First-principles data

lanthanum cobalt manganite (C2/m); r2SCAN+U; density 6.87 g/cm³
Ba5Ge3 (I4/mcm); r2SCAN; formation energy -0.64 eV/atom
Tl2AgFeF6 (Fm-3m); r2SCAN; volume 16.2 Å³/atom
TlSbTe2 (R-3m); rev-vdW-DF2; magnetic moment 0.00 μB/atom
Ca2GaSe (Cmcm); r2SCAN; volume 26.2 Å³/atom
C5H2NBrCl4 (P1); r2SCAN+rVV10; volume 17.9 Å³/atom
NaCd4Bi3 (R-3m); PBE; density 7.18 g/cm³; energy above competing phases 29 meV/atom; cohesive energy 1.52 eV/atom; states at Fermi level 0.19 per eV per atom
RuOF3 (Cc); r2SCAN; largest atomic moment 1.11 μB; magnetisation 0.00 T; lead of parallel spins over the best other order -47 meV per magnetic atom
LiMnRuO4 (Imma); r2SCAN+U; calculated band gap 0.00 eV
Li3YI6 (C2); r2SCAN; formation energy -1.48 eV/atom
BaPtN (Cmcm); r2SCAN+rVV10; density 8.52 g/cm³; energy above competing phases 169 meV/atom; cohesive energy 5.02 eV/atom; states at Fermi level 0.40 per eV per atom
Tl2RaF4 (I4/mmm); PBE; magnetic moment 0.00 μB/atom